{"formula": "rhombohedral Ba-Cu-Ga compound BaCu2Ga", "sg": "R-3m, #166", "xc": "linear response in PBEsol", "EPC constant λ": 0.55}